## BiCrCl₆ in C2
HSE06 results
magnetization M: 0.38 μB per atom

## MnFe2MgN in P4/mmm, +2% biaxial strain in the (001) plane, other dimensions held
HSE06 results
magnetization M: 1.67 μB per atom